| Formula | Symmetry | Case | Theory | Result |
|---|---|---|---|---|
| MgScGaO4 | R3m | (11-20) surface, 5.0 Å film | DFT-PBE | mean distance to the nearest neighbour 1.943 Å; distance between the film's outermost nuclei 3.673 Å; shortest distance between two atoms 1.866 Å |
| yttrium hypocarbide electride | #166 | (11$\bar{2}$0) slab, 7.2 Å film | DFT-PBE | mean distance to the nearest neighbour 2.291 Å; distance between the film's outermost nuclei 5.372 Å; shortest distance between two atoms 2.284 Å |
| GeSb$_2$SeTe$_3$ | #160 | two-dimensional (2D) nanosheet, 1 layer | rev-vdW-DF2 | mean distance to the nearest neighbour 2.925 Å; height between the outermost atoms 10.87 Å; lattice constant a 4.180 Å |
| palladium nickel silicide PdNiSi | #189 | (10$\bar{1}$0) slab, 16.0 Å film | DFT-PBE | mean distance to the nearest neighbour 2.360 Å; distance between the film's outermost nuclei 14.61 Å; shortest distance between two atoms 2.281 Å |